cubic molybdenum (Mo) (#229), (100) cleavage with Ag replacing Mo atoms at the fracture plane, Ag areal density 2.52 nm⁻², i.e. 1 per 4 in-plane primitive cells, uncharged cell, interlayer spacing 1.58 Å at the cut
functional: DFT-r2SCAN
remark: r2SCAN probably overstates the clean faces' magnetism
cleavage stress σ at an opening of 0.25 Å (unrelaxed): 25.5 GPa
cleavage stress σ at an opening of 0.45 Å (unrelaxed): 34.6 GPa
cleavage stress σ at an opening of 0.65 Å (unrelaxed): 36.8 GPa
cleavage stress σ at an opening of 0.9 Å (unrelaxed): 34.1 GPa
cleavage stress σ at an opening of 1.4 Å (unrelaxed): 24.3 GPa
cleavage stress σ at an opening of 2.2 Å (unrelaxed): 10.8 GPa

an α-In2Se3-type monolayer of Al2S2Se (S-Al-S-Al-Se from the bottom), the polar form is the one with its fourfold metal below, in the reversed form with its fourfold metal above, on the polar form's lattice
functional: HSE06 on r2SCAN+rVV10 geometries
remark: not checked against measurements
calculated band gap: 3.3 eV

transition state of the gas-phase reaction Hf(CH3O)(MeCp)2(CH3) + cyclo[OSiH2OSiH2OSiH2] → Hf(OSiH2OSiH2OSiH2CH3)(CH3O)(MeCp)2, singlet path; second reactant: a molecular model of a siloxane ring of three Si; surface modeled: silica
functional: ωB97X-D3(BJ)
d(Hf–C) of the breaking bond: 2.39 Å
Mayer bond order for the Hf-C bond being cleaved: 0.67
d(Si–O) of the breaking bond: 1.70 Å
Mayer bond order for the Si-O bond being cleaved: 0.84
distance between the Hf and O atoms of the bond being made: 2.44 Å
Mayer bond order of the forming Hf-O bond: 0.20

Ga2O3 in the amorphous phase, O atom (bonded to 3 Ga; 3.09 Å from the defect) at an O vacancy (charge 0; the missing O was bonded to 3 Ga; nearest metals Ga at 1.6 Å, Ga at 1.6 Å, Ga at 2.7 Å, Ga at 3.1 Å and Ga at 3.6 Å)
functional: DFT-r2SCAN
remark: such values missed their lab check; a learned potential made the glass
¹⁷O quadrupole coupling C_Q (eQV_zz/h): 5.02 MHz
quadrupole asymmetry parameter η: 0.29

Hf0.5Zr0.5O2 in space group Pca2₁ (No. 29), (011) layer, +1% biaxial strain, one quasi-random Hf16Zr16O64 structure, lowest polarization-inversion path found with no constraint on the path, 32 formula units
functional: r2SCAN+rVV10
remark: not checked against measurements; the saddle is unconfirmed
transition-state energy for polarization switching, relative to the initial polar state: 22.7 meV per formula unit

hexagonal tantalum nitride (TaN) (#189), yttrium diffusion by exchange with a vacancy, Ta-substitutional, in a pair with V_Ta, rich limits at Δμ_i = 0 or zero vacancy formation energy, whichever is reached first, without other compounds
functional: PBEsol on r2SCAN geometries
remark: the same calculation in r2SCAN missed its lab check; may not be converged with the cell's size; diffusion in real samples may be far faster
activation energy for diffusion including vacancy formation in the tantalum-rich limit: 6.93 eV
activation energy for diffusion including vacancy formation in the nitrogen-rich limit: 4.24 eV

As on Si's site near the interface of SiO2 on Si0.75Ge0.25(001) strained to Si, within a-SiO2, 1.2 Å beyond interface 1, first shell of 4 O
functional: DFT-HSE06
remark: one site in one model
total spin magnetisation in charge state +1: 0.00 μB
shortest bond length of the As atom, to O, charge state +1: 1.744 Å
intrinsic atomic orbital (IAO) partial charge of As in charge state +1: 1.36 e

SiF3-SiH3 + HF2⁻ + NH4⁺ (aqueous Si–Si cleavage, Si cluster model), 1 M pre-complexed etchant, +3 explicit H2O, associative route
functional: DLPNO-CCSD(T)/CBS//B3LYP-D4 plus ωB97M-V/SMD solvation
remark: this method missed its lab check
Gibbs free energy barrier at 25 °C (largest rise from the reactants or any preceding minimum): 66.5 kJ/mol
base-10 logarithm of the per-bond Eyring rate in s⁻¹ at 25 °C and a pre-associated etchant concentration of 1 mol L⁻¹: 1.1

w-aluminum nitride, titanium incorporated on the aluminum sublattice, charge 0, spin 1/2, about Cs symmetry, nucleus: Al with 4 N at 1.87 to 1.90 Å, 3.13 Å from the atom with the most spin, mean of 2 alike
functional: DD-PBE0 on HSE06 geometries
Voronoi spin population of the atom: 0.003 electrons

the aqueous equilibrium [Ga(H2O)6]³⁺ + C6H15NO3 ⇌ [Ga(C6H15NO3)(H2O)5]³⁺ + H2O, ligand, in any protonation state: triethanolamine
functional: PBE0-D3(BJ)/SMD//B3LYP-D4 with no outer waters
remark: the same calculation in ωB97M-V/SMD missed its lab check; the method's mean absolute error on like measurements is 10.0 log units
common logarithm of the equilibrium binding constant at 25 °C: 13.7

reduced-density amorphous InGaZnO4 (ρ = 4.75 g cm⁻³), O atom (neighbours Ga at 1.81 Å (which has 4 O), Ga at 1.85 Å (4 O), Zn at 1.96 Å (4 O)), sample 5, generated by quenching, no defect introduced, smeared by 1 eV, energy axis anchored to the peak position measured for ZnO
functional: r2SCAN with a full core hole
remark: such values missed their lab check; a learned potential made the glass
E_onset (O K-edge, σ = 0.25 Mb): 532.86 eV
centre of gravity of the oxygen K-edge X-ray absorption spectrum over 528–548 eV: 538.76 eV
1st peak energy in O K-XANES (of 2 peaks): 535.4 eV
energy of the 2nd of 2 maxima in the oxygen K-edge X-ray absorption spectrum: 538.2 eV

3C-silicon carbide (#216), sodium incorporated on the carbon sublattice, 1×10²⁰ defects per cm³ in the +2 charge state, 1 unpaired spin each, Na displaced from the lattice site, without phonon-carrier scattering
functional: r2SCAN + T-matrix and Boltzmann transport
remark: this method missed its lab check on dopants that give free carriers; leaves out scattering by the defect's spin or reorientation; rough, as an atom is too loosely held to be harmonic
mean rate of pure mass-difference scattering of phonons by defects at 2 THz: 0.010 ns⁻¹
mean rate of pure mass-difference scattering of phonons by defects at 3 THz: 0.055 ns⁻¹
mean rate of pure mass-difference scattering of phonons by defects at 4 THz: 0.19 ns⁻¹
mean rate of pure mass-difference scattering of phonons by defects at 6 THz: 1.3 ns⁻¹
mean rate of pure mass-difference scattering of phonons by defects at 8 THz: 6.8 ns⁻¹
mean rate of pure mass-difference scattering of phonons by defects at 12 THz: 6.2 ns⁻¹

In2O3 in the amorphous phase, In atom (bonded to 6 O; 3.66 Å from the defect) at an O vacancy with one H 3.3 Å away (charge -1; as H on metal; the missing O was bonded to 3 In; the metals nearest to the vacant site are In at 1.4 Å, In at 1.9 Å, In at 2.3 Å, In at 3.1 Å and In at 3.8 Å)
functional: DFT-r2SCAN
remark: such values missed their lab check, which had only other elements; a learned potential made the glass; metals trap two of the electrons, and in HSE06 such forms are almost never as stable as charge +1; the sign means little, as η is near 1
C_Q(¹¹⁵In): 118 MHz
quadrupole asymmetry parameter η: 0.98

argutite (germania), molybdenum incorporated on the germanium sublattice, spin magnetic moments of 1 and 2 μB in charge states +1 and 0, respectively
functional: DD-r2SCAN
remark: such values missed their lab check
PL FWHM (0 K, electron capture, initial charge +1): 0.65 eV
luminescence band width at 0 K for capture of a hole by the defect with charge 0: 0.64 eV

amorphous indium gallium oxide with an atomic In:Ga ratio of 3:1, Ga atom (bonded to 5 O at 1.87 to 2.04 Å), melt-quench model no. 7, without defects
functional: DFT-r2SCAN
remark: such values missed their lab check; a learned potential made the glass
⁷¹Ga quadrupole coupling constant (C_Q): 21.3 MHz
quadrupole asymmetry parameter η: 0.47

iridium replacing one aluminum atom 4.4 Å beneath the IrAl(110) surface terminated by aluminum and iridium
functional: BEEF-vdW on rescaled rev-vdW-DF2 geometries
remark: the same calculation in rev-vdW-DF2 missed its lab check on pure metals
substitutional energy of Ir at the Al site (μ_Ir and μ_Al from the pure solids): 3.92 eV

baddeleyite (zirconium dioxide), titanium incorporated on the zirconium sublattice complexed with nitrogen incorporated on the oxygen sublattice, charge +2, spin 1/2, on the O site with 3 Zr at a mean 2.09 Å, about C1 symmetry, nucleus: O with 1 N at 1.36 Å, 2 Zr at 2.26 to 2.28 Å and 1 Ti at 2.28 Å, 1.36 Å from the atom with the most spin
functional: PBEsol on HSE06 geometries
isotropic hyperfine interaction with the oxygen-17 nucleus: -4.66 MHz
electron–nuclear dipolar coupling constant T for ¹⁷O (A∥ = A_iso + 2T): -21.7 MHz
e²qQ/h for ¹⁷O: -10.2 MHz
Voronoi spin population of the atom: 0.132 electrons

Si solute at the Σ11 (113)/[1-10] symmetrical tilt grain boundary of bcc W, on the W site under the strongest compression, 1 solute/1.00 nm²
functional: DFT-r2SCAN
remark: this method missed its lab check
segregation energy relative to a substitutional site in bulk W (negative = favorable segregation): -1.91 eV

atomic oxygen incorporated interstitially just below the Al-terminated (100) facet of RuAl, O coverage 9.8 atoms/nm² (7 per cell), most weakly bound atom at its most stable subsurface site within 2.15 Å of the surface, the rest staying adsorbed
functional: r2SCAN+rVV10 on rescaled rev-vdW-DF2 geometries
remark: the same calculation in rev-vdW-DF2 missed its lab check on pure metals; the layer reconstructs the surface, and other reconstructions may be lower; metastable, as a structure with a displaced host atom lies lower
energy difference ΔE with respect to O at the surface adsorption site: 1.06 eV

the gas-phase ligand exchange Al(CH3CH(CH3)O)(CH3)2 + SiCl(CH3)3 → Al(CH3CH(CH3)O)(CH3)Cl + Si(CH3)4
functional: CCSD(T)//ωB97X-D3(BJ)
remark: not checked against measurements
enthalpy change from reactants to products at 298 K: -55.9 kJ/mol

3C-gallium phosphide, osmium incorporated on the gallium sublattice, spin magnetic moments of 0 and 1 μB in charge states +1 and 0, respectively
functional: HISS
mass-weighted structural difference ΔQ = (Σ m_i ΔR_i²)^½ between charge states +1 and 0: 2.12 amu^½ Å
maximum ionic displacement between the +1 and 0 charge states: 0.13 Å

reaction Ru(cod)(CO)3* → Ru(cod)(CO)2* + CO* on Ru(0001) precovered with 7.5 CO per nm², 1.59 nm² cell, cod: 1,5-cyclooctadiene
functional: rev-vdW-DF2
remark: this method missed its lab check on clean surfaces' barriers
transition-state energy referenced to the vapor-phase reactant: -3.49 eV

gas-phase protolysis MoO2(acac)2 + HCl → MoO2(acac)Cl + Hacac, Hacac: acetylacetone (enol), acac: acetylacetonate
functional: transition-state theory with Eckart tunneling on PBE0-D3(BJ)//ωB97X-D3(BJ)
remark: the same calculation in ωB97M-V missed its lab check on rates
log10 of the bimolecular rate constant in cm³/(molecule·s) at 100 °C (high-pressure limit): -17.6
log10 of the bimolecular rate constant in cm³/(molecule·s) at 200 °C (high-pressure limit): -16.7
log10 of the bimolecular rate constant in cm³/(molecule·s) at 300 °C (high-pressure limit): -16.0
log10 of the bimolecular rate constant in cm³/(molecule·s) at 400 °C (high-pressure limit): -15.6

sixfold-coordinated site on the α-AlF3 (01-12) surface, reaction Al(NH3)* + NH3(g) → Al(NH3)2* at a top Al atom (originally bonded to 6 F), 1.92 nm^2 surface supercell
functional: r2SCAN+rVV10
remark: not checked against measurements; a state may be metastable
reaction energy ΔE for taking up the ligand: -0.04 eV

O-adsorbed Ag(100) (θ = 24.1 O/nm², initially adsorbate-free surface), reaction O(g) → O(surface), 1.33 nm^2 surface supercell
functional: r2SCAN+rVV10
remark: this method missed its lab check; a rebuilt layer, which a real surface needn't reach; the slab may be too thin
cumulative average reaction energy up to this coverage, starting from zero: -3.33 eV

amorphous InGaZnO_x (In/Ga/Zn molar ratio 4/1/1), In atom (neighbours O at 2.03, 2.08, 2.08 and 2.08 Å; nearest metal Zn at 3.02 Å; 2.51 Å from the defect) at an O vacancy with one H 4.0 Å away (charge 0; as H on metal; the missing O was bonded to 3 In and 1 Ga; the metals nearest to the vacant site are In at 1.8 Å, In at 1.9 Å, In at 2.5 Å, In at 3.3 Å and In at 3.4 Å)
functional: LAK on r2SCAN geometries
remark: a learned potential made the glass; it may ionize in a larger cell; this form is never the stable one in HSE06
s-channel spin population in the atom's projector augmented-wave sphere: 0.001 electrons
α minus β p-electron population in the atom's PAW sphere: -0.002 electrons
l = 2 spin population in the atom's PAW augmentation sphere: 0.000 electrons

amorphous indium gallium oxide with an atomic In:Ga ratio of 1:2, Ga atom (bonded to 6 O at 1.95 to 2.22 Å), melt-quench model no. 7, without defects
functional: DFT-r2SCAN
remark: such values missed their lab check; a learned potential made the glass
⁷¹Ga quadrupole coupling constant (C_Q): 11.6 MHz
quadrupole asymmetry parameter η: 0.78

reaction Zr(CH3)2Cp2* → Zr(CH2)(CH3)Cp2* + H* on Al-terminated D023-ZrAl3(110)
functional: harmonic transition-state theory on rev-vdW-DF2
remark: this method missed its lab check on barriers; the barrier may be too low, as DFT didn't follow the whole path
log₁₀ of the forward rate constant k_f (s⁻¹) at 200 °C: 4.4
log₁₀ of the forward rate constant k_f (s⁻¹) at 300 °C: 5.9
log₁₀ of the forward rate constant k_f (s⁻¹) at 400 °C: 7.0
base-10 logarithm of the per-site reverse rate constant in s⁻¹ at 300 °C and unit coverages: -0.8
reactive sticking coefficient at 300 °C (log10): -6.2

La2O3 (0001) (hexagonal, hydroxylated, 10.0 OH/nm²), reaction O-H* + InMe3 → O-InMe2* + CH4 (first ligand exchange), periodic surface cell, 1.20 nm²
functional: RPBE//r2SCAN+rVV10
remark: r2SCAN+rVV10 missed its lab check on barriers
barrier height referenced to the adsorbed state: 0.97 eV
TS energy vs. separated reactants: 0.57 eV

a-SiO2 (4.1 OH/nm²), reaction (O)2Zr(NMe2)2* + H2O → (O)2Zr(NMe2)(OH)* + HNMe2 (co-reactant's ligand exchange; following O-H* + Zr(NMe2)4 → O-Zr(NMe2)3* + HNMe2 and then O-H* + O-Zr(NMe2)3* → (O)2Zr(NMe2)2* + HNMe2; the grafted Zr is bonded to two O and one OH of the surface), slab area 1.45 nm² per cell
functional: transition-state theory on HSE06-D3(BJ)//r2SCAN+rVV10
remark: r2SCAN+rVV10 missed its lab check on barriers; a barrierless path may exist; one patch of a glass that a learned potential made
log10 of the reaction rate per free site (s⁻¹) from the gas phase at 1 Torr and 300 °C: 4.8
log10 of the reaction rate per free site (s⁻¹) from the gas phase at 1 Torr and 400 °C: 4.4
log10 surface reaction rate constant (s⁻¹, from the adsorbed state, 100 °C): 7.9
log10 surface reaction rate constant (s⁻¹, from the adsorbed state, 200 °C): 9.0
log10 surface reaction rate constant (s⁻¹, from the adsorbed state, 300 °C): 9.6
log10 surface reaction rate constant (s⁻¹, from the adsorbed state, 400 °C): 10.1

Ge-Si bond oxidation in an aqueous medium with HO2⁻ as the oxidant (SiGe represented by a Ge(OH)3-SiH3 cluster), extra explicit H2O: 3, etchant: 1 mol/L, reaction type: multistep oxidation
functional: ωB97M-V/SMD//B3LYP-D4
remark: this method missed its lab check; the change with temperature is unreliable; ωB97M-V's barriers for Ge and SiGe are far above those from measured etch rates
Δ‡G at 80 °C (greatest increase from the reactants or any preceding local minimum, counting those off the path): 78.8 kJ/mol

SiCl3 on the Ni-terminated (100) surface of δ-Ni2Si (axes b < a < c) bearing 2.9 PF3 species per nm², cell cross-section 1.05 nm^2
functional: rev-vdW-DF2
shortest Cl-Ni distance (adsorbate Cl, surface Ni): 2.31 Å
shortest Si-Ni distance (adsorbate Si, surface Ni): 2.18 Å
longest Cl–Si bond in the adsorbed species: 2.19 Å